amorphous Al<sub>2</sub>O<sub>3</sub>/amorphous SiO<sub>2</sub> heterostructure, O atom (bonded to 1 H at 0.97 Å and 2 Si at 1.71 to 1.76 Å; bonded to the added H; 2.3 Å into the amorphous SiO2 from the interface) at interstitial H (charge +1; 3.3 Å into the amorphous SiO2 from the interface) in a stack / r2SCAN ΔSCF on HSE06 geometries (remark: atoms' shifts narrowly missed their lab check; one small model of the interface) / O 1s binding energy shift with respect to the same atom without the defect 4.42 eV
low-density amorphous InGaZnO<sub>4</sub> (5.53 g/cm³), O atom (neighbours Zn at 1.92 Å (which has 3 O), In at 2.07 Å (6 O), In at 2.14 Å (4 O); 2.65 Å from the defect) at an O vacancy with one H 2.2 Å away (charge -1; as H on metal; the missing O was bonded to 2 In and 1 Ga; the metals nearest to the vacant site are In at 1.4 Å, In at 1.9 Å, Ga at 2.9 Å, Zn at 3.0 Å and Ga at 3.1 Å) / r2SCAN ΔSCF (remark: not checked against measurements; a learned potential made the glass; it may ionize in a larger cell; metals trap two of the electrons, and in HSE06 such forms are almost never as stable as charge +1; without the cell's charged background, about 0.2 eV higher per unit of positive charge) / O 1s core-level shift (CLS) from the mean O binding energy in the pristine film -1.00 eV
amorphous In-Ga-Zn oxide (In:Ga:Zn = 1:4:1), O atom (of a hydroxyl; neighbours Zn at 1.96 Å (which has 4 O), Ga at 2.12 Å (5 O), In at 2.52 Å (6 O); H at 0.961 Å; 0.96 Å from the defect) at interstitial H (charge -1; as a hydroxyl; nearest metals Ga at 2.4 Å, Zn at 2.4 Å, Ga at 2.5 Å, Ga at 2.5 Å and In at 2.8 Å) / HSE06 ΔSCF on r2SCAN geometries (remark: a learned potential made the glass; metals trap two of the electrons, and in HSE06 such forms are almost never as stable as charge +1; without the cell's charged background, about 0.2 eV higher per unit of positive charge) / O 1s core-level shift (CLS) from the mean O binding energy in the pristine film 0.37 eV
amorphous In-Ga-Zn oxide (In:Ga:Zn = 10:1:1), O atom (neighbours Zn at 1.99 Å (which has 4 O), In at 2.10 Å (6 O), In at 2.11 Å (6 O), In at 2.21 Å (4 O); 2.76 Å from the defect) at an O vacancy holding one H (charge -1; as H on metal; the missing O was bonded to 4 In; nearest metals In at 2.0 Å, In at 2.0 Å, In at 2.5 Å, In at 2.5 Å and Zn at 3.4 Å) / r2SCAN ΔSCF (remark: not checked against measurements; a learned potential made the glass; it may ionize in a larger cell; metals trap two of the electrons, and in HSE06 such forms are almost never as stable as charge +1; without the cell's charged background, about 0.2 eV higher per unit of positive charge) / O 1s core-level shift (CLS) from the mean O binding energy in the pristine film -0.07 eV